Calculated properties

Bi3AsTe3 (No. 160) by HSE06+D3 → net magnetic moment 0.0 μB/atom